binary-encounter-Bethe (BEB) theory on Hartree-Fock orbitals with an ωB97M-V threshold gives gaseous InBr3(CO) (name: tribromo(carbonyl)indium) (remark: not checked against measurements) a total electron-impact ionization cross section at 100 eV of 16.9 Å², a total electron-impact ionization cross section at 200 eV of 13.2 Å², a total electron-impact ionization cross section at 500 eV of 7.77 Å² and a total electron-impact ionization cross section at 1000 eV of 4.73 Å². binary-encounter-Bethe (BEB) theory on Hartree-Fock orbitals with an ωB97M-V threshold gives gaseous GeH3(iPr) (name: isopropylgermane) (remark: not checked against measurements) a total electron-impact ionization cross section at 100 eV of 12.1 Å², a total electron-impact ionization cross section at 200 eV of 9.30 Å², a total electron-impact ionization cross section at 500 eV of 5.32 Å² and a total electron-impact ionization cross section at 1000 eV of 3.19 Å². binary-encounter-Bethe (BEB) theory on Hartree-Fock orbitals with an ωB97M-V threshold predicts that gaseous ZnCl2(C2H4) (name: dichloro(ethylene)zinc) (remark: not checked against measurements) has a total electron-impact ionization cross section at 100 eV of 13.2 Å², a total electron-impact ionization cross section at 200 eV of 10.7 Å², a total electron-impact ionization cross section at 500 eV of 6.49 Å² and a total electron-impact ionization cross section at 1000 eV of 4.03 Å². binary-encounter-Bethe (BEB) theory on Hartree-Fock orbitals with an ωB97M-V threshold gives gaseous tBuF (name: tert-butyl fluoride) (remark: not checked against measurements) a total electron-impact ionization cross section at 100 eV of 11.1 Å², a total electron-impact ionization cross section at 200 eV of 9.13 Å², a total electron-impact ionization cross section at 500 eV of 5.51 Å² and a total electron-impact ionization cross section at 1000 eV of 3.38 Å². binary-encounter-Bethe (BEB) theory on Hartree-Fock orbitals with an ωB97M-V threshold gives gaseous Si(O)H(OH) (name: hydrido(hydroxo)oxosilicon) (remark: not checked against measurements) a total electron-impact ionization cross section at 100 eV of 6.30 Å², a total electron-impact ionization cross section at 200 eV of 5.25 Å², a total electron-impact ionization cross section at 500 eV of 3.20 Å² and a total electron-impact ionization cross section at 1000 eV of 1.97 Å². binary-encounter-Bethe (BEB) theory on Hartree-Fock orbitals with an ωB97M-V threshold predicts that gaseous Ti(OH)4 (name: tetrahydroxotitanium) (remark: not checked against measurements; Hartree-Fock's electronic state may differ from DFT's) has a total electron-impact ionization cross section at 100 eV of 10.4 Å², a total electron-impact ionization cross section at 200 eV of 9.05 Å², a total electron-impact ionization cross section at 500 eV of 5.70 Å² and a total electron-impact ionization cross section at 1000 eV of 3.56 Å². binary-encounter-Bethe (BEB) theory on Hartree-Fock orbitals with an ωB97M-V threshold gives gaseous ZrF4(AsH3) (name: (arsine)tetrafluorozirconium) (remark: not checked against measurements; Hartree-Fock's electronic state may differ from DFT's) a total electron-impact ionization cross section at 100 eV of 11.0 Å², a total electron-impact ionization cross section at 200 eV of 9.68 Å², a total electron-impact ionization cross section at 500 eV of 6.19 Å² and a total electron-impact ionization cross section at 1000 eV of 3.89 Å². binary-encounter-Bethe (BEB) theory on Hartree-Fock orbitals with an ωB97M-V threshold gives gaseous LiF (name: lithium fluoride) (remark: not checked against measurements) a total electron-impact ionization cross section at 100 eV of 2.99 Å², a total electron-impact ionization cross section at 200 eV of 2.60 Å², a total electron-impact ionization cross section at 500 eV of 1.66 Å² and a total electron-impact ionization cross section at 1000 eV of 1.04 Å².